- Sn4PSe3 in I4/mmm, #139, (100) facet, 14.5 Å slab: LDA WF 4.57 eV
- MoV2O6 in P42/mnm, #136, (100) facet, 7.0 Å slab: r²SCAN WF 5.92 eV
- Pb4SnSe2Te3 in C2/m, (010) surface, 6.7 Å film: HSE (remark: doubtful) WF 4.13 eV
- TaV2 in P63/mmc, (10-10) surface, 4.4 Å film: HSE WF 4.11 eV
- RhV in P4/mmm, #123, (110) facet, 9.5 Å slab: HISS WF 4.52 eV
- WNbTa4 in P4/mmm, #123, (110) facet, 9.2 Å slab: GGA-PBEsol WF 4.78 eV
- ScLa2 in R32, #155, (10-10) facet, 3.6 Å slab: r2SCAN+SOC WF 2.72 eV
- SnGaBaH in P3m1, #156, (11-20) facet, 6.8 Å slab: GGA-PBEsol (remark: doubtful: the cells may differ in a second way, such as a distortion that only some of them made, so their differences needn't come from the stated change) WF 3.83 eV